Calculated properties

hybrid DFT (HSE06) gives Vac_C–Vac_C in diamond (C) (charge 0, spin 1, about C2 symmetry, nucleus: C with 4 C at 1.53 to 1.55 Å, 2.43 Å from the atom with the most spin, mean of 6 alike) (remark: the ground state is unsure; may be spin-contaminated) a ¹³C isotropic hyperfine parameter a_iso of 14.4 MHz, a dipolar ¹³C hyperfine coupling constant T (A∥ = a_iso + 2T) of 2.17 MHz, a local spin population from Voronoi analysis of 0.033 electrons, a PAW-sphere s spin population of the atom of 0.004 electrons and an atomic p spin population ρ_p (PAW sphere) of 0.021 electrons. DD-PBE0 on HSE06 geometries gives Mg on Si's site in 4H-SiC in P63mc (4H polytype, charge +1, spin 3/2, on the quasi-cubic site of Si, about C3v symmetry, nucleus: C with 4 Si at 1.90 to 1.92 Å, 3.15 Å from the atom with the most spin) a ¹³C isotropic hyperfine parameter a_iso of 2.08 MHz, a dipolar ¹³C hyperfine coupling constant T (A∥ = a_iso + 2T) of -1.01 MHz and a local spin population from Voronoi analysis of 0.063 electrons.